Calculations on La6As3Bi2Sb (C2/m) with WC (remark: doubtful: it includes the strain energy of another functional's geometry) yield a heat of formation of -1.28 eV/atom.